DFT results

LiIr2Si2 (space group I4/mmm, no. 139) / DFT-r2SCAN / mass density: 9.50 g/cm3 / formation energy ΔEcp relative to the most competing phases: 17 meV atom⁻¹ / cohesive energy (E_coh): 5.72 eV/atom / total DOS at the Fermi energy: 0.42 per eV per atom
Na2Zn2Al7P9 (space group R3m, no. 160) / r²SCAN+rVV10 / mass density: 2.68 g/cm3 / formation energy ΔEcp relative to the most competing phases: 22 meV atom⁻¹ / cohesive energy (E_coh): 3.85 eV/atom